First-principles data

bare monoclinic HfO2(001), surface Hf atom (bonded to 6 O, and to F of the adsorbate; 1.1 Å below the adsorbate-free surface's top heavy atom) beside intact adsorbed SiF4, coverage 0.95 per nm²
functional: r2SCAN ΔSCF on r2SCAN+rVV10 geometries
remark: its lab check passed, but had no case like this; the surface is metastable, as it has a lower form; at best metastable, as a reacted form is lower; a bond of the surface opens; less sure for a transition metal in a compound
core-level Hf 4f7/2 binding-energy shift (relative to the substrate's own line): 0.29 eV
initial-state part of the Hf 4f7/2 shift (relative to the substrate's own line): 0.08 eV
final-state (screening) part of the Hf 4f7/2 shift (relative to the substrate's own line): 0.21 eV